DFT results

1. GaPtZr (space group P6̄2c, #190): r2SCAN mean imaginary dielectric constant ε₂ due to interband transitions at wavelengths of 800 to 2500 nm 24
2. B₆Nb₂Ti₂V (space group Cmmm, #65): r2SCAN mean imaginary dielectric constant ε₂ due to interband transitions at wavelengths of 800 to 2500 nm 39
3. Ag₂As₂GeSiZr₂ (space group P4̄m2, #115): r2SCAN mean imaginary dielectric constant ε₂ due to interband transitions at wavelengths of 800 to 2500 nm 23
4. InRuY₂ (space group P4/mmm, #123): r2SCAN mean imaginary dielectric constant ε₂ due to interband transitions at wavelengths of 800 to 2500 nm 24
5. NbRuSi (space group Pnma, #62): r2SCAN mean imaginary dielectric constant ε₂ due to interband transitions at wavelengths of 800 to 2500 nm 34
6. Ba₃NiSn₄ (space group Pmmn, #59): r2SCAN mean imaginary dielectric constant ε₂ due to interband transitions at wavelengths of 800 to 2500 nm 20
7. BaOSc₂Sn₂ (space group P4/mmm, #123): r2SCAN mean imaginary dielectric constant ε₂ due to interband transitions at wavelengths of 800 to 2500 nm 11
8. Hf3TiC2As2 (space group P3m1): r2SCAN mean imaginary dielectric constant ε₂ due to interband transitions at wavelengths of 800 to 2500 nm 11
9. VWC (space group P3m1): r2SCAN mean imaginary dielectric constant ε₂ due to interband transitions at wavelengths of 800 to 2500 nm 30
10. HfLaPt (space group P4/nmm, #129): r2SCAN mean imaginary dielectric constant ε₂ due to interband transitions at wavelengths of 800 to 2500 nm 17
11. BaPtCuBi2 (space group P21/m): r2SCAN+rVV10 mean imaginary dielectric constant ε₂ due to interband transitions at wavelengths of 800 to 2500 nm 27
12. B₂CCo₂Y₂ (space group C2/m, #12): r2SCAN mean imaginary dielectric constant ε₂ due to interband transitions at wavelengths of 800 to 2500 nm 30